{"formula": "clean (110) facet of Mo", "case": "reaction MoCl5 → MoCl4* + Cl* at a full inhibitor layer of trimethoxy(propyl)silane (bound by Si(nPr)(OMe)3 → SiC5H13O2* + CH2O* + ½ H2; 2.0 per nm²), less one molecule per cell,, in-plane cell area 1.54 nm²", "xc": "r2SCAN+rVV10", "shorter forming-or-breaking Mo-Cl distance at the TS [angstrom]": 2.48, "larger reactive Mo-Cl separation at the transition state [angstrom]": 3.24}
{"formula": "clean (100) surface of TiN", "case": "reaction MoCl5 → MoCl4* + Cl* at a full inhibitor layer of 1-hexyne (bound by BuCCH → C6H9* + ½ H2; 5.6 per nm²), in-plane cell area 1.78 nm²", "xc": "r2SCAN+rVV10", "remark": "the inhibitors move aside, over an unknown barrier", "transition-state Mo–Cl distance (reacting atoms) [angstrom]": 3.07, "transition-state Cl–Ti distance (reacting atoms) [angstrom]": 2.32}